Calculated properties

Within r²SCAN, ordered Ta₀.₅Nb₀.₅C (Pmmn) (remark: without LO-TO splitting) is found to have a highest optical phonon frequency at Γ of 651 cm^-1.
Within GGA-PBEsol, MgHg₂ZnTe₄ (P3m1) is found to have a C44 of 11.58 GPa, a polycrystalline Poisson's ratio ν (Hill average) of 0.348, an aggregate compressional wave velocity V_P of 3.062 km/s, a polycrystalline transverse sound velocity of 1.478 km/s and an elastic Debye temperature θ_D of 154.9 K.
NiCo5 (P2/m) was studied in GGA-PBEsol, where its magnetic moment equals 1.45 Bohr magnetons per atom.
Na2ZnSiSe4 (I-42m) was studied in GGA-PBEsol (remark: without LO-TO splitting), where its highest optical phonon frequency at Γ equals 406 cm^-1.
Co₂SiGe₂ (P3̄m1) was studied in SevenNet-l3i5 (machine-learned potential), where its modulus of rigidity (Hill average) equals 35.11 GPa, its modulus of elasticity (Hill average) equals 97.29 GPa, its C11 equals 202.1 GPa, its C12 equals 126.7 GPa, its C13 equals 107.8 GPa and its C33 equals 188.2 GPa.
Within r²SCAN, NaLuAs₂O₇ (C2) (on the lattice of NaScAs2O7) is found to have a calculated smallest direct gap of 4.506 eV.
Lu₂ZrO₅ (C2/c) was studied in SevenNet-l3i5 (machine-learned potential), where its bulk modulus B_0 equals 156 GPa.
Ti₄Ru (I4/m) was studied in HSE (remark: without LO-TO splitting), where its highest optical phonon frequency at Γ equals 310 cm^-1.
Within evGW@r²SCAN, Pb₃SnS₄ (R3̄m) is found to have a calculated energy band gap of 0.49 eV.
CsKSn₂O₃ (C2) was studied in HSE, where its polycrystalline transverse sound velocity equals 1.710 km/s and its elastic Debye temperature θ_D equals 194.4 K.
PS2 (C2/m) was studied in HSEsol, where its calculated smallest direct gap equals 2.050 eV.
Within revTPSS, Mg₃PdAl₃Ge₂ (P6̄2m) is found to have a formation energy of -0.38 eV/atom.